Calculated properties

AlH(CH3)(ads) → AlH(ads) + CH3(ads) on mixed-terminated (Al/Sc) Al3Sc(111)
functional: optB88-vdW//rev-vdW-DF2
remark: this method puts whole depositions too far uphill
ΔE of reaction with adsorbates at infinite separation: 0.49 eV

acac ligand transfer from adsorbed Ru(acac)2 to the Ru(0001) surface leaving adsorbed Ru(acac), acac: acetylacetonate
functional: optB88-vdW//rev-vdW-DF2
remark: this method puts whole depositions too far uphill
ΔE of reaction with adsorbates at infinite separation: 0.10 eV